CuFeGeO₄ (Imma) was studied in r2SCAN+rVV10, where its volumetric mass density equals 5.86 g/cm3, its decomposition energy (negative if stable) equals 111 meV/atom, its crystal binding energy relative to isolated atoms equals 4.94 eV/atom and its DOS(EF) equals 0.36 per eV per atom.